Crystal, Case, Method, Remark, Result
low-cristobalite SiO₂(101) carrying 4.9 single (Q³) SiOH groups per 100 Å², "reaction O-H* + SiI4 → O-SiI3* + HI (first ligand exchange), cell area 1.63 nm²", transition-state theory on HSE06-D3(BJ)//r2SCAN+rVV10 with a CCSD(T) cluster correction, r2SCAN+rVV10 missed its lab check on barriers, lg(k/s⁻¹) for passage over the barrier from the adsorbed state at 300 °C 1.7; lg(k/s⁻¹) for passage over the barrier from the adsorbed state at 400 °C 3.3
clean Si(001) 2×1, "reaction PH2C(CH3)3(g) → PHC(CH3)3* + H* (dissociative adsorption) at facing atoms of two dimer rows (bare Si and bare Si), 2.36 nm² supercell", transition-state theory on r2SCAN+rVV10, "this method missed its lab check on barriers; a state with two lone dangling bonds may have a lower, spin-polarized form", common logarithm of the rate constant in s⁻¹ for the adsorbed reactant to cross the barrier at 400 °C 9.7; common logarithm of the rate constant in s⁻¹ for the adsorbed reactant to cross the barrier at 600 °C 10.5; common logarithm of the rate constant in s⁻¹ for the adsorbed reactant to cross the barrier at 800 °C 11.0; common logarithm of the rate constant in s⁻¹ for the adsorbed reactant to cross the barrier at 1000 °C 11.3
"Ge(100)-(2×1), with one H on each dimer atom", "reaction Ge-H* + ZnEt2 → Ge-Et* + ZnHEt (ligand's swap with surface hydrogen), 1.28 nm² cell", transition-state theory on r2SCAN+rVV10, not checked against measurements, common logarithm of the rate constant in s⁻¹ for the adsorbed reactant to cross the barrier at 100 °C -5.7; common logarithm of the rate constant in s⁻¹ for the adsorbed reactant to cross the barrier at 200 °C -2.0; common logarithm of the rate constant in s⁻¹ for the adsorbed reactant to cross the barrier at 300 °C 0.5; common logarithm of the rate constant in s⁻¹ for the adsorbed reactant to cross the barrier at 400 °C 2.2
"β-Si₃N₄(0001) (NH₂: 6.0/nm², NH: 6.0/nm²)", "reaction N-AlMe(NH2)* + NH3 → N-Al(NH2)2* + CH4 (co-reactant's ligand exchange; following N-H* + AlMe3 → N-AlMe2* + CH4 and then N-AlMe2* + NH3 → N-AlMe(NH2)* + CH4; the grafted Al is bonded to one N and two NH2 of the surface), cell area 1.50 nm²", transition-state theory on r2SCAN+rVV10, this method missed its lab check on barriers, lg(k/s⁻¹) for passage over the barrier from the adsorbed state at 300 °C -0.8; lg(k/s⁻¹) for passage over the barrier from the adsorbed state at 400 °C 1.1